AM05 run on W₂SeS₃ (Cm, no. 8) (remark: doubtful: it includes the strain energy of another functional's geometry) finished: mixing energy relative to WS₂ and WSe₂ in the R3m structure = 0.682 meV/atom